G0W0 from r2SCAN (with r2SCAN's spin-orbit coupling added) predicts that Ca2Nb2O7 [P-31m, No. 162] has a theoretical G0W0+SOC direct band gap of 7.39 eV and a lowest direct bandgap relative to the fundamental bandgap (one-shot GW with spin-orbit interaction) of 0.04 eV.

G0W0 from r2SCAN (with r2SCAN's spin-orbit coupling added) predicts that Cs2Mg3SnP4 [Ibam, No. 72] has a theoretical G0W0+SOC direct band gap of 2.70 eV and a lowest direct bandgap relative to the fundamental bandgap (one-shot GW with spin-orbit interaction) of 0.00 eV.

G0W0 from r2SCAN (with r2SCAN's spin-orbit coupling added) predicts that Lu2S3 [R-3c, No. 167] has a theoretical G0W0+SOC direct band gap of 4.39 eV and a lowest direct bandgap relative to the fundamental bandgap (one-shot GW with spin-orbit interaction) of 0.36 eV.

G0W0 from r2SCAN (with r2SCAN's spin-orbit coupling added) predicts that ordered Cd0.5Zn0.5Te [I-42d, No. 122] has a theoretical G0W0+SOC direct band gap of 1.83 eV and a lowest direct bandgap relative to the fundamental bandgap (one-shot GW with spin-orbit interaction) of 0.00 eV.

G0W0 from r2SCAN (with r2SCAN's spin-orbit coupling added) predicts that Li5TaO5 [C2/m] has a theoretical G0W0+SOC direct band gap of 6.50 eV and a lowest direct bandgap relative to the fundamental bandgap (one-shot GW with spin-orbit interaction) of 0.18 eV.

G0W0 from r2SCAN (with r2SCAN's spin-orbit coupling added) predicts that Ga2Si2O7 [C2/c, No. 15] has a theoretical G0W0+SOC direct band gap of 7.25 eV and a lowest direct bandgap relative to the fundamental bandgap (one-shot GW with spin-orbit interaction) of 0.00 eV.

G0W0 from r2SCAN (with r2SCAN's spin-orbit coupling added) predicts that Zn2Si2AsP3 [C2, No. 5] has a theoretical G0W0+SOC direct band gap of 2.01 eV and a lowest direct bandgap relative to the fundamental bandgap (one-shot GW with spin-orbit interaction) of 0.00 eV.

G0W0 from r2SCAN (with r2SCAN's spin-orbit coupling added) gives ordered CdTe0.8Se0.2 [I-4, No. 82] a theoretical G0W0+SOC direct band gap of 1.48 eV and a lowest direct bandgap relative to the fundamental bandgap (one-shot GW with spin-orbit interaction) of 0.00 eV.

G0W0 from r2SCAN (with r2SCAN's spin-orbit coupling added) gives wurtzite-derived Zn3MoN4 a theoretical G0W0+SOC direct band gap of 3.57 eV and a lowest direct bandgap relative to the fundamental bandgap (one-shot GW with spin-orbit interaction) of 0.24 eV.

G0W0 from r2SCAN (with r2SCAN's spin-orbit coupling added) predicts that MgMoN2 [P63/mmc, No. 194] has a theoretical G0W0+SOC direct band gap of 2.17 eV and a lowest direct bandgap relative to the fundamental bandgap (one-shot GW with spin-orbit interaction) of 0.90 eV.

G0W0 from r2SCAN (with r2SCAN's spin-orbit coupling added) predicts that Rb2AlF5 [P4/mmm, No. 123] has a theoretical G0W0+SOC direct band gap of 11.09 eV and a lowest direct bandgap relative to the fundamental bandgap (one-shot GW with spin-orbit interaction) of 0.04 eV.

G0W0 from r2SCAN (with r2SCAN's spin-orbit coupling added) predicts that La3BiO6 [R-3, No. 148] has a theoretical G0W0+SOC direct band gap of 4.21 eV and a lowest direct bandgap relative to the fundamental bandgap (one-shot GW with spin-orbit interaction) of 0.06 eV.

G0W0 from r2SCAN (with r2SCAN's spin-orbit coupling added) gives BiRhS [P213, No. 198] a theoretical G0W0+SOC direct band gap of 1.10 eV and a lowest direct bandgap relative to the fundamental bandgap (one-shot GW with spin-orbit interaction) of 0.30 eV.

G0W0 from r2SCAN (with r2SCAN's spin-orbit coupling added) gives tetragonal BaWO4 a theoretical G0W0+SOC direct band gap of 7.38 eV and a lowest direct bandgap relative to the fundamental bandgap (one-shot GW with spin-orbit interaction) of 0.07 eV.

G0W0 from r2SCAN (with r2SCAN's spin-orbit coupling added) gives MgTa2O6 [Pnma, No. 62] a theoretical G0W0+SOC direct band gap of 5.54 eV and a lowest direct bandgap relative to the fundamental bandgap (one-shot GW with spin-orbit interaction) of 0.08 eV.

G0W0 from r2SCAN (with r2SCAN's spin-orbit coupling added) gives ordered Mg0.5Cd0.5Te [P-4m2, No. 115] a theoretical G0W0+SOC direct band gap of 2.59 eV and a lowest direct bandgap relative to the fundamental bandgap (one-shot GW with spin-orbit interaction) of 0.00 eV.

G0W0 from r2SCAN (with r2SCAN's spin-orbit coupling added) predicts that Ga2AlN3 [Imm2, No. 44] has a theoretical G0W0+SOC direct band gap of 4.16 eV and a lowest direct bandgap relative to the fundamental bandgap (one-shot GW with spin-orbit interaction) of 0.00 eV.

G0W0 from r2SCAN (with r2SCAN's spin-orbit coupling added) predicts that ordered ZnTe0.25Se0.75 [P-43m, No. 215] has a theoretical G0W0+SOC direct band gap of 2.20 eV and a lowest direct bandgap relative to the fundamental bandgap (one-shot GW with spin-orbit interaction) of 0.00 eV.

G0W0 from r2SCAN (with r2SCAN's spin-orbit coupling added) predicts that Ba2Nb2O7 [P-1] has a theoretical G0W0+SOC direct band gap of 6.97 eV and a lowest direct bandgap relative to the fundamental bandgap (one-shot GW with spin-orbit interaction) of 0.04 eV.

G0W0 from r2SCAN (with r2SCAN's spin-orbit coupling added) predicts that In6WO12 [R-3, No. 148] has a theoretical G0W0+SOC direct band gap of 3.92 eV and a lowest direct bandgap relative to the fundamental bandgap (one-shot GW with spin-orbit interaction) of 0.16 eV.

G0W0 from r2SCAN (with r2SCAN's spin-orbit coupling added) gives wurtzite LiI a theoretical G0W0+SOC direct band gap of 6.45 eV and a lowest direct bandgap relative to the fundamental bandgap (one-shot GW with spin-orbit interaction) of 0.00 eV.

G0W0 from r2SCAN (with r2SCAN's spin-orbit coupling added) predicts that Ga2Se5 [I4/m] has a theoretical G0W0+SOC direct band gap of 2.51 eV and a lowest direct bandgap relative to the fundamental bandgap (one-shot GW with spin-orbit interaction) of 0.07 eV.

G0W0 from r2SCAN (with r2SCAN's spin-orbit coupling added) predicts that GaAlSe2 [P-6m2] has a theoretical G0W0+SOC direct band gap of 2.63 eV and a lowest direct bandgap relative to the fundamental bandgap (one-shot GW with spin-orbit interaction) of 0.35 eV.

G0W0 from r2SCAN (with r2SCAN's spin-orbit coupling added) gives SrReN3 [Pbcm, No. 57] a theoretical G0W0+SOC direct band gap of 2.50 eV and a lowest direct bandgap relative to the fundamental bandgap (one-shot GW with spin-orbit interaction) of 0.00 eV.